Calculations on the magnesium ruthenium boride MgRuB4 (Pbam) (double counting: fixed, kelvin: 600) with r²SCAN+DMFT at 600 K with a fixed double counting yield a magnetic-ion contribution to the states at the poorer edge of the DMFT gap (0 if there is no gap or a wide band sets it) of 0.00 %.
Calculations on ordered Mg0.125Hg0.5Cd0.375 (I4/mmm) with r²SCAN, from the Fermi surface yield a mean plasma frequency of 8.05 eV.
With r2SCAN, we obtain for MgZnNbO2F3 (Pmn21) an enthalpy of formation of -2.9 eV atom⁻¹.
With r2SCAN, we obtain for Bi2ZnTiO6 (Pc) a total magnetic moment per atom of 0.0 μB/atom.